Calculated properties

Calculations on a Ta_Sc substitutional defect at the Σ3 (112)[1-10] symmetric tilt GB in Al3Sc (L1_2) (Sc substitutional site, 0.9 Å off the boundary plane, 1 solute/1.64 nm²) with r2SCAN meta-GGA (remark: not checked against measurements) yield an energy change on moving the solute from a substitutional site in bulk Al3Sc to the segregation site of -0.19 eV.
With RPBE, we obtain for Ti substituting for Al at the coincidence interface of Al3Sc(111) with Ti-terminated TiN(111) (areal solute density 1/0.87 nm⁻², commensurate 1:4 surface cells, θ = 0°, ε(TiN) = -3.4%, -3.4%) (remark: not checked against measurements; an idealized interface, with no sites tried inside the TiN) a solute segregation energy to the energetically preferred site from a substitutional site in bulk Al3Sc (negative if bound) of 0.00 eV.
Calculations on Ti_Al at the CSL interface between Al3Sc(111) and bilayer graphene (substituting for Al 0.6 Å from the interface plane, one solute atom per 0.87 nm², matched at 3:16 surface cells, rotated by 30°, graphene strained by 1.8% and 1.8%) with r2SCAN+rVV10 (remark: not checked against measurements; an idealized interface, with no sites tried inside the graphene; the solute relaxes over 1 Å off that site) yield an energy change on moving the solute from a substitutional site in bulk Al3Sc to the segregation site of 0.15 eV.
Calculations on interfacial Cu replacing Al in the CSL-matched Al3Sc(111)/AlN(000-1) interface with N-terminated wurtzite AlN (areal solute density 1/1.16 nm⁻², commensurate 4:13 surface cells, θ = 13.9°, ε(AlN) = 3.2%, 3.2%) with GGA-PBEsol (remark: not checked against measurements; an idealized interface, with no sites tried inside the AlN) yield a solute segregation energy to the energetically preferred site from a substitutional site in bulk Al3Sc (negative if bound) of -0.15 eV.